DFT results

CoAg (R-3m), spins alternating (0001) planes by DFT-HSE06 => calculated bandgap energy 0.00 eV
Al₄BaO₇ (C2/c), uniaxial strain ∥ [001]: +3.6%, transverse dimensions constant by DFT-r2SCAN => calculated bandgap energy 4.37 eV
W₂ZnY₂Pb₂O₁₂ (R-3) by DFT-PBEsol => calculated bandgap energy 2.50 eV
La2Mn2Al2C (C2/m), spins alternating (010) planes by DFT-r2SCAN => calculated bandgap energy 0.00 eV
Co₂LaB₂ (I4/mmm), lattice fixed to that of LaTi₂B₂ by DFT (LDA) => calculated bandgap energy 0.00 eV
CuGeS₃ (P2₁/m) by r2SCAN+rVV10 => calculated bandgap energy 0.00 eV
Zr2VGe6 (C222) by DFT-HSE06 => calculated bandgap energy 0.00 eV
CoFePI, two-dimensional (2D) nanosheet, biaxial in-plane strain ε = +1% by DFT-PBEsol => calculated bandgap energy 0.00 eV
Ga₃AlAu₄Zr₄ (P-43m), +3% uniaxial strain parallel to [001] by DFT-r2SCAN => calculated bandgap energy 0.67 eV
C₁₂H₁₄Ru (P2₁2₁2₁), under 3 GPa pressure by HISS => calculated bandgap energy 4.29 eV
C4H12Si (Pnma), at 2 GPa by DD-r2SCANH => calculated bandgap energy 9.72 eV
Sn₂Ge₂SeTe₃ (Cm) by PBE0 => calculated bandgap energy 0.98 eV
Cd₂Ag₃LiGe₂S₄Se₄ (C2) by SCAN0 => calculated bandgap energy 2.20 eV
ilmenite-type zinc metatitanate by DFT-r2SCAN => calculated bandgap energy 3.46 eV; vs measured: band gap = 3.06 eV
Mn₂BaF₆ (P-31m), lattice fixed to that of PbMn₂F₆ by DFT-r2SCAN (remark: doubtful: two programs disagree under PBEsol) => calculated bandgap energy 2.66 eV
Ba2PbBr3I3 (P3) by EV93 => calculated bandgap energy 3.32 eV